{"formula": "SnZrMg4O8", "sg": "P2/m", "case": "+4.5% biaxial strain in the (001) plane, other dimensions held", "xc": "PBEsol", "electron band mass [m0]": 0.37}
{"formula": "NbLiO3", "sg": "C2/m", "case": "-1.5% biaxial strain in the (010) plane", "xc": "LDA", "remark": "doubtful", "electron band mass [m0]": 3.34}
{"formula": "NaK5Se3", "sg": "P-62m", "xc": "r2SCAN", "electron band mass [m0]": 0.30}
{"formula": "ordered SrHf0.5Ti0.5O3", "sg": "P4/mmm", "case": "at 5 GPa", "xc": "PBEsol", "electron band mass [m0]": 0.61}
{"formula": "SnO2", "sg": "C222_1", "experiment": "SnO2 (P42/mnm): electron mass = 0.3 m_e (density-of-states)", "xc": "r2SCAN", "electron band mass [m0]": 0.46}
{"formula": "Y2ZrSiO7", "sg": "Cm", "xc": "r2SCAN+rVV10", "electron band mass [m0]": 0.51}
{"formula": "Sc2SeTe2", "case": "2D sheet, +2.4% uniaxial strain in its plane, at right angles to a shortest lattice vector", "xc": "PBEsol", "remark": "doubtful", "electron band mass [m0]": 0.50}
{"formula": "TaAlPb2O6", "sg": "P4/mmm", "xc": "LDA", "remark": "doubtful", "electron band mass [m0]": 0.41}